DFT results

a vacant O site near the interface of orthorhombic-phase Hf₀.₅Zr₀.₅O₂(100) on amorphous SiO₂ (interface 2, depth 5.8 Å into a-SiO₂, 2 silicon neighbors) was studied in r2SCAN (remark: one site in one model; the same calculation in HSE06 missed its lab check), where its E(+2/0) − Ev, orthorhombic Hf₀.₅Zr₀.₅O₂ equals 0.32 eV.